{"compound": "isolated Al adatom on V(110)", "method": "DFT-PBEsol", "minimum adatom–V distance at the TS of the lowest-barrier hop [Å]": 2.49, "height above the topmost atom of the clean surface at the saddle point of the lowest-barrier hop [Å]": 1.94, "net atomic charge from Bader analysis at the saddle of the easiest hop [e]": 0.02, "absolute Hirshfeld spin moment of the adatom at the saddle point of the easiest hop [μB]": 0.00}